We ran r²SCAN on orthorhombic BaZnH₄ (211) (Pnma) and found that its γ_surf is 0.44 J/m².
When NaLaTi2O6 (Pmn21) is calculated with r²SCAN, the high-frequency dielectric constant ε∞ (r2SCAN) is 5.75.
We ran r2SCAN+U on tetragonal nickel(II) nitrate (Ni(NO₃)₂) (I4₁/a) and found that its maximum atomic magnetic moment μ_max is 1.69 μ_B, its net magnetization is 0.00 T and its energy advantage of parallel spin alignment over the best alternative arrangement is -5 meV per magnetic atom.
When monoclinic Cd₄(NO₃)F₇ (001) (C2/m) is calculated with r2SCAN+rVV10, the E_vac − E_VBM (semilocal DFT) is 8.31 eV and the semilocal EA is 6.69 eV.